DFT results

## ordered In0.125Ga0.875N (#8), point defect N_In, in equilibrium with the phases into which the crystal would decompose
r2SCAN with HSE06 band edges results
formation energy (E_F = E_g/2): 6.06 eV

## BaFGaO4Sr2 (#140), point defect Si_Ga, in the growth that favours it most
r2SCAN with HSE06 band edges results
remark: further charges may be stable
formation energy (E_F = E_g/2): -0.32 eV

## Ag2CdGeTe2Se2 (C2), Se on Te's site, in the growth that favours it most
r2SCAN+rVV10 with HSE06 band edges results
formation energy (E_F = E_g/2): 0.11 eV

## silver cobalt oxide (#194), point defect F_O, site 4e at 0 0 0.09, in the growth that favours it most
r2SCAN with HSE06 band edges results
remark: further charges may be stable
formation energy (E_F = E_g/2): 1.04 eV

## wolframite-type ScTaO4 (P2/c), Ta vacancy, in the growth that favours it most
r2SCAN with HSE06 band edges results
remark: further charges may be stable
formation energy (E_F = E_g/2): 5.43 eV

## cubic magnesium phosphide, point defect V_P, site 8a at 0 0 0, in the growth that favours it most
r2SCAN with HSE06 band edges results
formation energy (E_F = E_g/2): 1.11 eV

## double perovskite calcium orthotellurate, point defect Ca_i, in the growth that favours it most
r2SCAN with HSE06 band edges results
remark: further charges may be stable
formation energy (E_F = E_g/2): 4.33 eV

## Mo2RuSe4 (#2), point defect Br_Se, site 2i at 0.28 0.79 0.78, in the growth that favours it most
r2SCAN with HSE06 band edges results
formation energy (E_F = E_g/2): 0.43 eV

## dibarium trisilicate (#14), point defect Al_Si, site 4e at 0.47 0.68 0.31, in the growth that favours it most
r2SCAN with HSE06 band edges results
formation energy (E_F = E_g/2): 0.37 eV

## strontium lanthanum gallate (#107), point defect Pr_La, in the growth that favours it most
r2SCAN with HSE06 band edges results
remark: further charges may be stable
formation energy (E_F = E_g/2): -0.07 eV

## AlGaSe6Zn3 (#146), point defect F_Se, site 3a at 0 0 0.63, in the growth that favours it most
r2SCAN with HSE06 band edges results
remark: further charges may be stable
formation energy (E_F = E_g/2): 1.82 eV

## 4H-silicon carbide, point defect Sn_C, site 2b at 1/3 2/3 0.44, in the growth that favours it most
r2SCAN with HSE06 band edges results
formation energy (E_F = E_g/2): 7.91 eV